Computed values

InGaZnO4 quenched into the amorphous state at 270 K ps⁻¹, Ga atom (bonded to 4 O; 3.74 Å from the defect) at an O vacancy holding two H (charge 0; as two H on metals; the missing O was bonded to 2 In and 2 Ga; nearest metals Ga at 1.8 Å, In at 2.1 Å, Ga at 2.4 Å, In at 2.5 Å and In at 3.6 Å)
functional: r²SCAN
remark: not checked against measurements; a learned potential made the glass; with the core hole its sign may differ
initial-state contribution to the Ga 1s binding energy shift from the average over Ga atoms in the defect-free film: 0.10 eV
initial-state Ga 1s core-level binding energy shift relative to the same atom in the defect-free structure: -0.20 eV

CH3OH adsorbed on Si-terminated CoSi2(111)
functional: RPBE//rev-vdW-DF2
remark: the same calculation in rev-vdW-DF2 missed its lab check
chemisorption or physisorption energy (negative if bound): -0.05 eV
ΔE_f (vs. CH4(g), H2O(g), H2(g)): 1.24 eV

4H-SiC in P63mc, interstitial C next to interstitial C, 4H polytype, charge +1, spin 1/2, about Cs symmetry, nucleus: Si with 5 C at 1.78 to 2.06 Å and 2 Si at 2.64 Å, 1.78 Å from the atom with the most spin
functional: HSE
∫(ρ↑ − ρ↓) dV over the atom's Voronoi cell: 0.063 electrons
s-orbital spin population in the atom's PAW sphere: 0.007 electrons
atomic p spin population ρ_p (PAW sphere): 0.035 electrons
d-orbital spin population in the atom's PAW sphere: 0.027 electrons

hydrogenated amorphous silicon carbide (SiC:H) with 42% H (modelled as Si40C44H60), reaction Si-H + H2 → Si-H + H2 of one molecule with one Si-H bond, at one 1.47 Å bond picked for a low transition state, with the attacked Si bonded to 1 H and 3 C, and the leaving H to 1 Si, in the product
functional: r2SCAN+rVV10
remark: the glass is a bond-switching model
partial charge of the attacked silicon from Bader analysis: 2.72 e
AIM charge on the attacking hydrogen atom from the reactant molecule: -0.67 e

InGaZnO4 (R3m) with Nb on 11.1% of the In sites (1.4×10²¹ cm⁻³), crystal with Ga and Zn in separate layers, periodic array of neutral dopants, at the undoped r2SCAN lattice, site symmetry m, no spin-orbit coupling
functional: LAK on r2SCAN geometries
remark: not checked against measurements; another form is close in energy, and other methods may prefer it
mean energy of the lowest majority-spin Nb d level in the conduction band (above the valence band edge): 2.28 eV
bottom of the lowest majority-spin Nb d level in the conduction band (above the valence band edge): 2.21 eV
top of the lowest majority-spin Nb d level in the conduction band (above the valence band edge): 2.33 eV
fractional occupation of the lowest-energy majority-spin Nb d level in the CB: 100 %
share on Nb of the lowest majority-spin Nb d level in the conduction band: 76 %

MgO in Fm-3m, interstitial K
functional: DD-RSH-CAM
d_NN(K–Mg) at q = +1: 2.15 Å

diamond (carbon), calcium on a lattice site (Ca_C)
functional: G0W0@r2SCAN + r2SCAN relaxation energies
remark: the host's gap may be too narrow; not converged with the cell's size; not checked against measurements
(0/-) defect level above the top of the valence band: 2.75 eV

NF3 over Ru(0001) partly covered by a (2×2) O adlayer of one-quarter monolayer in hcp threefold hollows, adsorbed as the whole molecule, 0.99 per square nanometre
functional: r2SCAN+rVV10
remark: not checked against measurements; at best metastable, as a reacted form is lower in r2SCAN+rVV10
E_slab+ads − E_slab − E_ads,free: -0.71 eV

(111) surface of silicon with one H atop every top-layer Si atom, etch step F2(g) → F (on its neighbour Si and a further Si) + F (on the site's own Si), with the surface's Si-Si parted (the first reaction of F2 near the Si-Si back bond of (*Si)3SiH), 1.15 nm² surface cell
functional: HSE06-D3(BJ)//r2SCAN+rVV10
remark: not checked against measurements
ΔE from the separated reactants to the product: -4.94 eV

an adatom of Ru on free-standing monolayer 2H-MoSe2
functional: HSE
remark: the same atoms are lower as another defect; such values missed their lab check
(+/0) defect level above the top of the valence band: 0.83 eV
(+/0) defect level below the bottom of the conduction band: 1.15 eV
Fermi-level position of the +1/0 charge-state transition, with the vacuum level as zero: -4.90 eV
(0/-) defect level above the top of the valence band: 1.81 eV
(0/-) defect level below the bottom of the conduction band: 0.17 eV
Fermi-level position of the 0/-1 charge-state transition, with the vacuum level as zero: -3.91 eV

Al,Ge-codoped polar orthorhombic (Pca2_1) HfO2 with Al on 12.5% and Ge on 6.25% of the cation sites and compensating vacancies on 3.12% of the O sites, cell and ions relaxed to zero stress, single Hf26Al4Ge2O62 SQS cell
functional: GGA-PBEsol
remark: the polar phase is strongly distorted; the cell is held, and may deform if free
mean static dielectric constant at fixed strain: 28.3
ε_aa(0) at fixed strain, a being the long axis: 28.5
κ along b (static, fixed strain): 30.6
κ along the polar axis c (static, fixed strain): 26.0

clean Pt(111), one impact of a neutral 14.3 eV Xe atom, 45° off-normal incidence, aimed along a line 0.89 Å from one top-layer Pt atom and 1.11 Å from another, substrate temperature 0 K, depths relative to the highest substrate atom, negative above it
functional: r2SCAN molecular dynamics
remark: one trajectory, not a mean
projectile depth after 1.3 fs: -4.33 Å
projectile depth after 16.5 fs: -3.84 Å
projectile depth after 30.6 fs: -3.37 Å
projectile depth after 44.8 fs: -2.91 Å
projectile depth after 59 fs: -2.46 Å
projectile depth after 73.7 fs: -2.02 Å

Langmuir–Hinshelwood reaction between Al(N(CH3)2)3* and RhCl(CO)2* yielding Al(N(CH3)2)3Cl* and Rh(CO)2* on the Al/Rh-terminated RhAl(110) slab
functional: RPBE//rev-vdW-DF2
activation energy E_a (reference: reactants adsorbed separately): 1.14 eV

OH-terminated amorphous SiO2 (4.1 OH nm⁻²), Hf atom (in C8H20HfN2; bonded to 2 N, and to 2 O of the surface) of the adsorbed product of the step O-H* + O-Hf(NEt2)3* → (O)2Hf(NEt2)2* + HNEt2 (earlier: Hf(NEt2)4 binds at O-H and loses NEt2 as HNEt2), coverage 0.69 × 10¹⁴ cm⁻²
functional: HSE06 ΔSCF on r2SCAN+rVV10 geometries
remark: its lab check passed, but had no case like this; one small patch, and a learned potential made the glass; the surface is metastable, as it has a lower form; its calibration, in a metal, may not carry over; the product may have lower forms; less sure for a transition metal in a compound
Hf 4f7/2 XPS binding energy referred to the vacuum level of the surface before adsorption and calibrated to a single measured peak: 21.02 eV

rutile tin dioxide in #136, pair made of a substitutional indium impurity at the tin site and the hydrogen interstitial (In_Sn–H_i), charge 0, C1 symmetry, atom: the defect's H, with 1 O as neighbours
functional: r²SCAN
H···O distance to the nearest acceptor that the O–H bond points toward: 2.07 Å
oxygen–oxygen distance from the donor to the closest acceptor that its O–H bond points towards: 3.04 Å
O–H···O bond angle for the closest acceptor that O–H points towards: 168 degrees

HfSi (hafnium monosilicide) in #62, 0.2 at.% Hf-rich
functional: RPBE + dilute-defect thermodynamics
remark: the same calculation in r2SCAN missed its lab check on diffusion in compounds; a lower path may exist
E_a,eff for V_Hf-mediated diffusion along [001] at 300 °C (formation + migration): 7.74 eV
Arrhenius activation energy of D_c for the Si antisite-vacancy pair at 300 °C, including defect formation and migration: 13.50 eV
effective activation energy for divacancy-mediated diffusion along the c axis at 300 °C (formation + migration): 5.51 eV
effective diffusion activation energy, interstitial Hf, c direction, 300 °C, including formation and migration contributions: 7.28 eV

ZrAl3-type Pd3In in I4/mmm, r2SCAN structure
functional: r²SCAN
a-axis ρ₀λ figure of merit in the constant-mean-free-path approximation: 29.4 ×10⁻¹⁶ Ω m²
ρλ along the c axis at constant λ: 35.1 ×10⁻¹⁶ Ω m²
resistivity times electron mean free path (same λ for all states, from the directional mean of the conductivity): 31.1 ×10⁻¹⁶ Ω m²

substitutional F at the O site in a-InGaZnO with In:Ga:Zn = 4:2:3, O site originally coordinated by three Zn at 1.92, 1.99 and 2.00 Å and one In at 2.17 Å
functional: HSE
remark: a learned potential made the glass; not checked against measurements; one site in one model; includes a lasting rearrangement of the glass
(+/-) defect level below the bottom of the conduction band: -0.59 eV

gas-phase dissociation BCl3(thf) → BCl2(thf) + Cl, thf: tetrahydrofuran
functional: B2GP-PLYP-D3(BJ)//ωB97X-D3(BJ)
remark: not checked against measurements
dissociation energy at 0 K: 4.95 eV

substitutional V on the Mo site next to a vacancy of S in a freestanding 2H-MoS2 monolayer
functional: HSE
remark: not checked against measurements
E_bind (positive if bound) for neutral defects: 0.43 eV

dissociation of adsorbed AlClF into adsorbed AlF and Cl on the Al/Ir-terminated IrAl(110) surface
functional: RPBE//rev-vdW-DF2
remark: this method puts whole depositions too far uphill
reaction energy relative to isolated adsorbed species, without coadsorbate interactions: 0.36 eV

Rh/Rh(111), single adatom at an A-type step with alternating Rh and Bi edge atoms
functional: transition-state theory on RPBE with PBEsol's prefactor
remark: the same calculation in r2SCAN+rVV10 missed its lab check on barriers; the adatom is metastable, as it's lower once it enters or rearranges the surface; the added element's arrangement is assumed; only a scale, as the barrier is under 3 kT
intralayer hop rate per path on the terrace, 250 °C: 1.3e+11 s⁻¹
intralayer hop rate per path on the terrace, 400 °C: 2.4e+11 s⁻¹

gas-phase reaction InMe2(SiMe3) → InMe2 + SiMe3
functional: a collision-limit estimate on ωB97M(2)//PBE0-D3(BJ)
remark: not checked against measurements
log10(k∞,max/s⁻¹) at 200 °C: -10.5
log10(k∞,max/s⁻¹) at 300 °C: -5.4
log10(k∞,max/s⁻¹) at 400 °C: -1.9

the reaction cyclo[CH(SiH3)CHCHCHCH]* → (Cp)* + SiH3* on Si-terminated MnP-type RhSi(011) (axes b < a < c)
functional: harmonic transition-state theory on r2SCAN+rVV10//rev-vdW-DF2
remark: the same calculation in rev-vdW-DF2 missed its lab check on barriers; a pose with a barely broken bond is lower; it probably has a faster way to split; only an estimate, as no saddle converged
log10(k_f/s⁻¹) at 200 °C: 8.6
log10(k_f/s⁻¹) at 300 °C: 9.5
log10(k_f/s⁻¹) at 400 °C: 10.1